Simulation summary

InGaAl2O6 (space group No. 146) by PBEsol → lattice constant a 5.021 Å, lattice constant c 13.34 Å
r-BN (space group No. 160), 2D slab, 3L by LDA (VWN) → mean electron effective mass 0.49 m_e
(11-20)-oriented CuPt-ordered In0.5Al0.5P surface, 6.1 Å slab by WC → ionization energy 5.60 eV
ordered Hf0.75Zr0.25O2 (space group No. 111) by PBEsol → formation energy -3.62 eV/atom
In2AlP2As (space group Imm2) by PBE → lattice constant a 4.163 Å, lattice constant b 12.42 Å, lattice constant c 5.882 Å, density 4.296 g/cm³, mean distance to the nearest neighbour 2.465 Å, shortest distance between two atoms 2.380 Å
CeTe (space group No. 225) by HSE06 → net magnetic moment 0.54 μB/atom
Hf2SnGeO8 (space group Immm) by r2SCAN → formation energy -2.75 eV/atom
(010)-oriented CoFe surface (space group No. 65), 16.1 Å slab by RPBE → density of states within about 0.2 eV of the Fermi level 0.833 states/eV per atom, spin polarisation near the Fermi level -64.17 %, largest spin moment on one atom 2.899 μB
Mo2ZrTi2N5 (space group No. 12) by PBEsol → density of states within about 0.4 eV of the Fermi level 0.432 states/eV per atom
WGeSi (space group Cmcm), As substituting for Si, 1 in 12 by r2SCAN (remark: doubtful: it includes the strain energy of another functional's geometry) → substitution energy 1.01 eV
ScInGa2O6 (space group No. 146), point defect Sc_In^{×}, 40-site supercell, all Δμ = 0 relative to the elemental phases by revPBE (remark: doubtful: it includes the strain energy of another functional's geometry) → formation energy -5.11 eV
Y3TlSi (space group No. 221) by r2SCAN → calculated band gap 0.00 eV
(11-20)-oriented InGaPAs surface (space group No. 160), 6.2 Å slab by r2SCAN → ionization energy 5.35 eV
Fe2Si (space group I4/mmm), (001) surface, 8.8 Å film by r2SCAN (remark: doubtful: it includes the strain energy of another functional's geometry) → surface energy 2.34 J/m2
(110)-oriented LiSc2Pt surface (space group No. 225), 4.6 Å slab by r2SCAN → calculated band gap 0.00 eV
SnPtS4 (space group No. 12), 2D slab, 2L by LDA → ionization energy 5.99 eV
CaC2-type LuC2 (space group No. 139) by SevenNet-0 (machine-learned potential) → volume 12.8 Å³/atom
ZrAsBr (space group No. 156), 2D slab, 3L by HSE06@PBE (remark: doubtful: differences from other cells or methods may come from unequal k-meshes, smearings or other settings) → calculated band gap 0.89 eV
ordered Ga0.25Al0.75As (space group No. 1), point defect V_Ga^{×}, 32-site supercell, all Δμ = 0 relative to the elemental phases by PBEsol → formation energy 3.71 eV
cubic Mg2Sn, point defect V_Mg^{×}, 24-atom simulation cell by PBEsol (remark: doubtful) → density of states within about 0.4 eV of the Fermi level 0.248 states/eV per atom
(001)-oriented clinopyroxene MgGeO3 surface (space group No. 15), 5.1 Å slab by PBEsol → electron affinity 3.60 eV
ordered Ge1.5Si1.5N4 (space group No. 174), point defect In_Ge, sublattice concentration 1/6 by PBE+D3(BJ) (remark: doubtful: the moment doesn't fit the electron count, so bands are partly filled on this k-mesh) → net spin moment of the cell 0.846 μB, largest spin moment on one atom 0.264 μB
(110)-oriented LaAu surface (space group No. 221), 10.5 Å slab by PBEsol → surface energy 0.79 J/m2
CdZn2O3 (space group No. 8), point defect Mn_Zn (site 4 of 4), 25% Mn doping by r2SCAN → calculated gap between filled and empty levels 0.000 eV
(10-10)-oriented wurtzite CuI surface, 3.7 Å slab by PET-MAD-S 1.6+D3(BJ) (machine-learned potential) → surface energy 0.27 J/m2
PbCdTe2 (space group No. 160) by PBE+D3(BJ) → formation energy -0.14 eV/atom
(100)-oriented TiSiO4 surface (space group No. 65), 12.6 Å slab by PBE → mean distance to the nearest neighbour 1.789 Å, distance between the film's outermost nuclei 12.19 Å, shortest distance between two atoms 1.684 Å
AuMn (space group No. 221), point defect Mn_Au^{×}, 32-atom simulation cell by PBE+rVV10L → density of states within about 0.4 eV of the Fermi level 0.684 states/eV per atom, spin polarisation near the Fermi level -10.79 %, net spin moment of the cell 3.886 μB, largest spin moment on one atom 3.767 μB
Mo2P2O (space group No. 166) by PET-MAD-S 1.6 (machine-learned potential) → elastic constant C11 182.9 GPa, elastic constant C12 175.7 GPa, elastic constant C13 32.13 GPa, elastic constant C33 353.9 GPa, elastic constant C44 31.33 GPa
GaBiO3 (space group R3c) by PBEsol (remark: doubtful: it includes the strain energy of another functional's geometry) → formation energy -1.55 eV/atom
SnSSe (space group No. 156), 2D slab, 5L by HSEsol → calculated smallest direct gap 1.616 eV
NbCoPb (space group No. 44), point defect Fe_Co, biaxial ε∥ = +3% on (110), 25% Fe by PBE → net spin moment of the cell 1 μB, largest spin moment on one atom 1.277 μB